DFT results

| Formula | Symmetry | Case | Theory | Remark | Result |
|---|---|---|---|---|---|
| monoclinic Au$_3$Cu$_2$ | C2/m, No. 12 | (001) surface plane, d$_{slab}$ = 13.4 Å | HSE03+SOC | - | density of states within about 0.2 eV of the Fermi level 0.265 states/eV per atom |
| monoclinic Ba$_8$AuIn$_2$ | C2/m, No. 12 | (001) surface plane, d$_{slab}$ = 22.7 Å | GAM | doubtful: it includes the strain energy of another functional's geometry | surface energy 0.6 J/m2 |
| normal spinel NiAl$_2$O$_4$ | - | Zn on the Al site (ZnAl), sublattice concentration 1/16 | r2SCAN+rVV10 | doubtful: the cells may be in different spin or electronic states, so their differences needn't come from the stated change | density of states within about 0.4 eV of the Fermi level 0.140 states/eV per atom; largest spin moment on one atom 1.777 μB |
| orthorhombic RhPt$_2$B | Pmmn, No. 59 | - | DFT-PBEsol | - | density of states within about 0.2 eV of the Fermi level 0.680 states/eV per atom; shear modulus (Hill average) 54.07 GPa; Young's modulus (Hill average) 151.4 GPa; Poisson's ratio (Hill average) 0.400; longitudinal speed of sound in a polycrystal 4.458 km/s; transverse speed of sound in a polycrystal 1.819 km/s |
| monoclinic K$_3$AgAu$_2$As$_2$ | C2/m, No. 12 | - | DFT-r2SCAN | - | transverse speed of sound in a polycrystal 1.383 km/s; elastic Debye temperature 152.4 K |
| triclinic Ca$_2$AgTeO$_6$ | P1, No. 1 | neutral Ag self-interstitial (Ag$_{\mathrm{i}}$), 30-atom cell, chemical potentials of the pure elements | mBEEF | doubtful: it includes the strain energy of another functional's geometry | formation energy 1.1 eV |
| monoclinic Ba$_2$Zr$_3$O$_8$ | C2/m, No. 12 | (110) surface plane, d$_{slab}$ = 5.7 Å | DFT-PBEsol | - | electron affinity 1.6 eV |
| orthorhombic Hf$_6$CoPd$_2$ | Amm2, No. 38 | - | DFT-r2SCAN | - | formation energy -0.3 eV/atom |
| tetragonal Sr$_2$RhPt$_3$Si$_4$ | P$\bar{4}$m2, No. 115 | - | BEEF-vdW | - | density of states within about 0.4 eV of the Fermi level 0.483 states/eV per atom |
| orthorhombic Ru$_2$PtCuAl$_2$ | Cmmm, No. 65 | neutral Al antisite on the Cu site (AlCu), 24-atom cell, chemical potentials of the pure elements | PET-OMAD-S (machine-learned potential) | - | formation energy -2.4 eV |
| trigonal Ba$_2$MgF$_6$ | P$\bar{3}$m1, No. 164 | neutral O interstitial defect (O$_{\mathrm{i}}$), 27-atom cell, chemical potentials of the pure elements | DFT-r2SCAN | - | formation energy 3.4 eV |
| tetragonal Hf$_3$Mn$_2$Pd | P4/mmm, No. 123 | (110) surface plane, d$_{slab}$ = 9.0 Å | DFT-PBEsol | - | work function 4.3 eV |
| tetragonal Y$_2$Pt$_2$Bi | P4/mbm, No. 127 | (100) surface plane, d$_{slab}$ = 7.9 Å | DFT-r2SCAN | - | mean distance to the nearest neighbour 2.879 Å; distance between the film's outermost nuclei 5.923 Å; shortest distance between two atoms 2.836 Å |
| YZr$_2$Ga | - | (110)-oriented slab, thickness: approx. 8 Å, indexing: ordered cell, substitution: Hf for outermost Zr | r2SCAN-L | - | density of states within about 0.2 eV of the Fermi level 1.107 states/eV per atom |
| tetragonal YPtCuGa$_2$ | P4/nmm, No. 129 | Sc on the Y site (ScY), sublattice concentration 1/6 | vdW-DF2 | doubtful: it includes the strain energy of another functional's geometry | substitution energy 0.8 eV |
| tetragonal Ag$_2$CuInSe$_4$ | I$\bar{4}$2m, No. 121 | - | PET-OMAD-S (machine-learned potential) | - | formation energy -0.1 eV/atom |